Q: What does r2SCAN and HSE06 give for double perovskite GdMgNaO6W?
A: The static dielectric constant is 16.3.

Q: What does r2SCAN give for ClLuO3Se in Pnma, No. 62?
A: The static dielectric constant is 8.4.

Q: What does r2SCAN and r2SCAN+rVV10 give for BeMgTe2 in I-42d, No. 122?
A: The static dielectric constant is 8.1.

Task: estimate the r2SCAN result for BaN2Si in Cmce, No. 64.
Answer: static dielectric constant 15.2

Q: What does r2SCAN and r2SCAN+rVV10 give for lutetium oxide bromide in P4/nmm, No. 129?
A: The static dielectric constant is 13.7.

Measurements on MoTe2 (P63/mmc) find a static permittivity of 22.3 (2H, in the basal plane, infrared reflectivity).
Task: estimate the r2SCAN and r2SCAN+rVV10 result for 2H-molybdenum(IV) telluride in P63/mmc, No. 194.
Answer: static dielectric constant 16.6

Task: estimate the r2SCAN and HSE06 result for BaCuO7P2 in P-1, No. 2.
Answer: static dielectric constant 8.3

Task: estimate the r2SCAN and r2SCAN+rVV10 result for ordered ZrSe0.5S1.5 in C2/m, No. 12.
Answer: static dielectric constant 31.7

Task: estimate the r2SCAN result for caesium magnesium phosphate in P21/c, No. 14.
Answer: static dielectric constant 7.4

Q: What does r2SCAN give for La2YRhO6 in P21/c?
A: The static dielectric constant is 21.8.

Task: estimate the r2SCAN+rVV10 and HSE06 result for MgMnSe2 in P-4m2, No. 115.
Answer: static dielectric constant 7.2

Q: What does r2SCAN+U and HSE06 give for CrSO4·3H2O in Cc, No. 9?
A: The static dielectric constant is 5.8.

Task: estimate the r2SCAN+rVV10 and HSE06 result for Al2EuSe4 in Cccm, No. 66.
Answer: static dielectric constant 8.9

Q: What does r2SCAN+U and HSE06 give for CoO5SrTe in C2/c, No. 15?
A: The static dielectric constant is 11.4.

Q: What does r2SCAN give for Li7O6Sb in R3, No. 146?
A: The static dielectric constant is 9.1.

Q: What does r2SCAN+U and HSE06 give for H2Na2Ni3O10P2 in C2/m, No. 12?
A: The static dielectric constant is 11.9.

Task: estimate the r2SCAN result for KNaS2O7 in P-1.
Answer: static dielectric constant 6.0

Task: estimate the r2SCAN and HSE06 result for Ag2CaF8Zn in P-1, No. 2.
Answer: static dielectric constant 7.3

Q: What does r2SCAN give for C3N6Sm2 in C2/m, No. 12?
A: The static dielectric constant is 10.7.

Q: What does r2SCAN and HSE06 give for SrLaZnRuO6 in Pc?
A: The static dielectric constant is 25.6.

Q: What does r2SCAN+rVV10 and HSE06 give for C7H8MnO7 in P3221, No. 154?
A: The static dielectric constant is 4.7.

Task: estimate the r2SCAN result for La2O5Pd2 in P42/m, No. 84.
Answer: static dielectric constant 17.6

Measurements on AgInTe2 (I-42d) find a static permittivity of 8.1 (300 K, E perpendicular to [111]).
Task: estimate the r2SCAN and r2SCAN+rVV10 result for silver indium ditelluride in Pna21, No. 33.
Answer: static dielectric constant 11.3

Q: What does r2SCAN and r2SCAN+rVV10 give for SnHPO4 in P21/c?
A: The static dielectric constant is 22.0.

Q: What does r2SCAN give for Ca2TaWN5 in Cmc21?
A: The static dielectric constant is 31.7.

Q: What does r2SCAN give for BaO24P6Ti4 in R-3, No. 148?
A: The static dielectric constant is 15.1.

Q: What does r2SCAN+U and HSE06 give for CrMnO8Sb2 in Cmmm, No. 65?
A: The static dielectric constant is 10.6.

Q: What does r2SCAN give for lanthanum(III) selenate in R-3c, No. 167?
A: The static dielectric constant is 6.6.

Q: What does r2SCAN give for O11Sn4Sr4 in P1, No. 1?
A: The static dielectric constant is 23.2.

Task: estimate the r2SCAN result for Mg2ZnO3 in Cmc21.
Answer: static dielectric constant 6.5

Task: estimate the r2SCAN result for AlHO5S in C2/c, No. 15.
Answer: static dielectric constant 6.7

Task: estimate the r2SCAN result for Na3Sr(CO3)(PO4) in P21.
Answer: static dielectric constant 9.1